First-principles data

compound, symmetry, system, method, remark, result
ordered SrAuP0.5As0.5, "P-6m2, hexagonal", "neutral Li at an interstitial site (Li_i), simulation box of 24 atoms", HSE06, -, theoretical E_LUMO − E_HOMO 0.000 eV
AgAl4(101), "I4/mmm, tetragonal", 8.5 Å thick film, r2SCAN, doubtful, density of states within about 0.2 eV of the Fermi energy 0.328 states/eV per atom
ordered InP0.5As0.5, "Cc, monoclinic", "neutral vacant In site (VIn) (site 2 of 4), simulation box of 32 atoms", r2SCAN, -, average outward displacement of the defect's nearest neighbors -0.153 Å; largest host-atom relaxation distance 0.281 Å
ordered In0.5Ga0.5As(100), "P-4m2, tetragonal", 10.4 Å thick film, r2SCAN, -, surface energy per unit area 0.6 J m⁻²
C8Co3RuSc4, "I-42m, tetragonal", -, TASK, -, density of states within about 0.4 eV of the Fermi energy 0.330 states/eV per atom
Ga2InPd8(001), "Immm, orthorhombic", 12.1 Å thick film, r2SCAN+SOC, -, WF 4.8 eV
GeIrTi(11-20), "P-6m2, hexagonal", 4.2 Å thick film, optB88-vdW, doubtful: it includes the strain energy of another functional's geometry, surface energy per unit area 1.9 J m⁻²
ordered K2.5Li0.5Sb, "R-3m, rhombohedral", -, HSE03, -, volume per atom 38 A^3/atom
ScAlTa2O8, Cmmm, "(100) surface, 9.7 Å film", HSEsol, -, theoretical minimum direct band gap 1.520 eV
Hg3AsS4Br, P63mc, "In substituting for Hg, 1 in 12", SOGGA, doubtful: it includes the strain energy of another functional's geometry, substitutional energy 0.0 eV
TiMoCu, P4/nmm, -, HSE12, -, density of states within about 0.4 eV of the Fermi energy 0.357 states/eV per atom
BrCl2RbSr(101), "P4/mbm, tetragonal", 9.4 Å thick film, LAK, -, ionisation energy 7.0 eV
GeO5Sr3, "P-43m, cubic", -, HSE06, -, theoretical max. energy gap near EF 3.859 eV; theoretical E_LUMO − E_HOMO 3.859 eV
2H-CuO2Y(11-20), -, 8.8 Å thick film, HSE06, -, mean NN distance 1.907 Å; distance between the top and bottom atomic planes of the slab 6.863 Å; minimum atomic pair distance r_min 1.800 Å
Cu3Nb2O8, "P-1, triclinic", "substitutional Ca impurity at the Cu site (CaCu) (site 1 of 2), 1 of 6 replaced", SevenNet-l3i5 (machine-learned potential), not the ground state, substitutional energy -5.1 eV
Ir3Co4Pt, P4mm, -, vdW-DF-cx, -, density of states within about 0.4 eV of the Fermi energy 1.339 states/eV per atom; spin polarisation of the electronic states near the Fermi level -14.62 %; maximum atom-resolved spin moment 1.617 Bohr magnetons
Cl4ORuTl, -, "substitutional Se impurity at the Cl site (SeCl) in a sheet, 1 of 16 replaced", r2SCAN, -, substitutional energy 1.2 eV
AuCo3Sn2, "P-3m1, trigonal", -, PBEsol, -, net magnetization 0.3 μB per atom
HfMgPdPt(110), "F-43m, cubic", 6.8 Å thick film, r2SCAN, -, WF 4.1 eV
LiLa2FeO6, R-3, "neutral Li interstitial, 40-atom cell", r2SCAN, not the ground state; doubtful, theoretical max. energy gap near EF 0.978 eV
Al6As5Sb, "Pmm2, orthorhombic", "neutral antisite Al on the Sb sublattice (AlSb), 72-atom host supercell, chemical potentials taken from the elemental phases", PBEsol, doubtful, formation enthalpy 2.4 eV
ordered USi0.5Ge0.5O4, "I-4, tetragonal", -, LDA (VWN), doubtful: it includes the strain energy of another functional's geometry, mixing energy relative to UGeO4 and USiO4 in the I41/a structure 6.119 meV/atom
AuCZr2, "Cmcm, orthorhombic", -, HSE06, doubtful: it includes the strain energy of another functional's geometry, E_form -0.8 eV/atom
PbHgZn2Te4, Pmm2, "neutral Pb interstitial, 32-atom cell", HSE06, -, theoretical max. energy gap near EF 1.119 eV; theoretical E_LUMO − E_HOMO 1.119 eV